Calculated properties

compound  system  theory  remark  ΔH_298 with respect to the isolated reactants [kJ/mol]
association complex formed by WBr5 and TiCl4 in the gas phase before they exchange ligands to yield WBr4Cl and TiBrCl3  doublet  PW6B95-D3(BJ)//ωB97X-D3(BJ)  not checked against measurements; strong spin-orbit coupling is left out  -23.7
product complex of the gas-phase ligand exchange Rh(hfac)(CO)2 + Al(CH3)2Cl → RhCl(CO)2 + Al(hfac)(CH3)2  singlet; hfac: hexafluoroacetylacetonate  ωB97M-V//ωB97X-D3(BJ)  not checked against measurements  -133.3
product complex of the gas-phase ligand exchange Ir(Me-amd)(CO)2 + Zn(C2H5)2 → Ir(C2H5)(CO)2 + Zn(Me-amd)(C2H5)  singlet; Me-amd: N,N'-dimethylacetamidinate  ωB97M-V//ωB97X-D3(BJ)  not checked against measurements  -122.2
association complex formed by SiHCl2CH3 and Al(CH3)3 in the gas phase before they exchange ligands to yield SiHCl(CH3)2 and Al(CH3)2Cl  singlet  r2SCAN-D4//ωB97X-D3(BJ)  not checked against measurements  -26.1
product complex for the gas-phase ligand-exchange reaction NbF5 + Ga(CH3)3 → Nb(CH3)F4 + Ga(CH3)2F  singlet  r2SCAN-D4//ωB97X-D3(BJ)  not checked against measurements  -88.0
product complex of the gas-phase ligand exchange Ir(acac)(cod) + TiCl4 → Ir(cod)Cl + Ti(acac)Cl3  singlet; acac: acetylacetonate, cod: 1,5-cyclooctadiene  PW6B95-D3(BJ)//ωB97X-D3(BJ)  not checked against measurements  -121.6
product complex of the gas-phase ligand exchange Ru(acac)2(CO)2 + SiH2I2 → Ru(acac)I(CO)2 + SiH2IOC(CH3)(CHC(CH3)(O))  singlet; acac: acetylacetonate  ωB97M-V//ωB97X-D3(BJ)  not checked against measurements  -97.5
reactant complex of the gas-phase abstraction Ir(cod)Cp + OH → Ir(cyclo[CH2CH2CHCHCH2CHCHCH])Cp + H2O  doublet; cod: 1,5-cyclooctadiene  PW6B95-D3(BJ)//ωB97X-D3(BJ)  not checked against measurements  -56.9
encounter complex in the gas-phase protolytic reaction of NbI5 with H2O2 yielding Nb(OOH)I4 and HI  singlet  r2SCAN-D4//ωB97X-D3(BJ)  not checked against measurements  -54.3
association complex formed by RuHF4 and BH3 in the gas phase before they exchange ligands to yield RuH2F3 and BH2F  quartet  r2SCAN-D4//ωB97X-D3(BJ)  not checked against measurements  -12.0
intermediate in the gas-phase ligand-exchange reaction CrO2Cl2 + AlH(CH3)2 → CrH(O)2Cl + Al(CH3)2Cl  singlet, with both the old and the new bonds  r2SCAN-D4//ωB97X-D3(BJ)  not checked against measurements  -98.0
intermediate in the gas-phase ligand-exchange reaction WH3F3 + AlH3 → WH4F2 + AlH2F  singlet, with both the old and the new bonds  r2SCAN-D4//ωB97X-D3(BJ)  not checked against measurements  -173.8